Compound; System; Theory; Remark; Mean initial-state Ge 2p binding energy shift of 4 atoms at 2.5 Å from the defect centre, relative to the pristine crystal [eV]; Mean initial-state Ge 2p binding energy shift of 12 atoms at 4.0 Å from the defect centre, relative to the pristine crystal [eV]
diamond-cubic Ge; Cd on a lattice site (Cd_Ge), at the measured lattice, charge -2; r2SCAN; "such values missed their lab check; one k-point can split like atoms by about 0.3 eV"; -1.09; -0.49